DFT results

1. triclinic C$_{12}$H$_{14}$ClN$_4$O$_7$Re (P-1): r2SCAN+rVV10 ΔE$_f$ -0.3 eV per atom
2. triclinic NaSmCl$_4$ (P-1): r2SCAN+rVV10 ΔE$_f$ -2.5 eV per atom